Simulation summary

- tetragonal InGa4Sb5 [I-4m2]: PET-OMAD-S+D3(BJ) (machine-learned potential) elastic constant C44 32.26 GPa, Poisson's ratio (Hill average) 0.299, Vickers hardness (empirical estimate) 3.613 GPa, longitudinal speed of sound in a polycrystal 3.789 km/s, transverse speed of sound in a polycrystal 2.028 km/s, elastic Debye temperature 220.5 K
- Si5Sn [R32]: PET-MAD-S 1.6 (machine-learned potential) elastic constant C44 20.86 GPa
- RuCo4Si10 [R-3m]: PET-OMat-S (machine-learned potential) elastic constant C44 70.58 GPa, Poisson's ratio (Hill average) 0.325, longitudinal speed of sound in a polycrystal 6.941 km/s, transverse speed of sound in a polycrystal 3.531 km/s, elastic Debye temperature 497.2 K
- trigonal In2GaPSb2 [P3m1], on the lattice of In2GaAsSb2: PET-OMat-S (machine-learned potential) elastic constant C44 20.17 GPa, Poisson's ratio (Hill average) 0.242, longitudinal speed of sound in a polycrystal 3.642 km/s, transverse speed of sound in a polycrystal 2.125 km/s, elastic Debye temperature 220.8 K
- L12 Pt3Ga [Pm-3m]: GGA-PBEsol elastic constant C44 112.4 GPa, Poisson's ratio (Hill average) 0.332, longitudinal speed of sound in a polycrystal 4.511 km/s, transverse speed of sound in a polycrystal 2.261 km/s, elastic Debye temperature 308.1 K
- rhombohedral BiSb [R3m]: PBE+D3(BJ) elastic constant C44 27.58 GPa
- rhombohedral Sn2SSe [R-3m]: LDA elastic constant C44 54.65 GPa, Poisson's ratio (Hill average) 0.265, longitudinal speed of sound in a polycrystal 4.247 km/s, transverse speed of sound in a polycrystal 2.401 km/s, elastic Debye temperature 274.2 K
- PbGe3 [P-6m2]: MACE-MPA-0 (machine-learned potential) elastic constant C44 11.24 GPa, Poisson's ratio (Hill average) 0.338, longitudinal speed of sound in a polycrystal 3.332 km/s, transverse speed of sound in a polycrystal 1.651 km/s, elastic Debye temperature 182.1 K
- BaSr2Ti3O9 [P-3m1]: SevenNet-l3i5 (machine-learned potential) elastic constant C44 95.75 GPa, Poisson's ratio (Hill average) 0.250, longitudinal speed of sound in a polycrystal 7.482 km/s, transverse speed of sound in a polycrystal 4.322 km/s, elastic Debye temperature 614.5 K
- tetragonal Hf4CAs4 [I4/mmm]: PET-OMat-S (machine-learned potential) elastic constant C44 2.43 GPa
- TiN [Fm-3m], on the lattice of InN: WC elastic constant C44 115.7 GPa, Poisson's ratio (Hill average) 0.129 [experimental value: unstrained TiN (cubic, Fm-3m): Poisson's ratio = 0.19]
- tetragonal Pb2HfZrO6 [P4/mmm]: SevenNet-l3i5 (machine-learned potential) elastic constant C44 62.19 GPa, Poisson's ratio (Hill average) 0.290, longitudinal speed of sound in a polycrystal 5.447 km/s, transverse speed of sound in a polycrystal 2.960 km/s, elastic Debye temperature 402.0 K
- CoTiAl2 [P4/mmm]: PET-OMat-S (machine-learned potential) elastic constant C44 122.4 GPa, Poisson's ratio (Hill average) 0.240, longitudinal speed of sound in a polycrystal 7.070 km/s, transverse speed of sound in a polycrystal 4.135 km/s, elastic Debye temperature 568.1 K
- rhombohedral Sc4YAl2N7 [R3m]: PET-OMat-S+D3(BJ) (machine-learned potential) elastic constant C44 138.4 GPa
- tetragonal Zr4CoAg [I422]: MACE-MPA-0 (machine-learned potential) elastic constant C44 21.29 GPa
- rhombohedral Mg6WSeO12 [R-3]: PET-OMAD-S (machine-learned potential) elastic constant C44 79.51 GPa, Poisson's ratio (Hill average) 0.272, longitudinal speed of sound in a polycrystal 7.127 km/s, transverse speed of sound in a polycrystal 3.989 km/s, elastic Debye temperature 602.8 K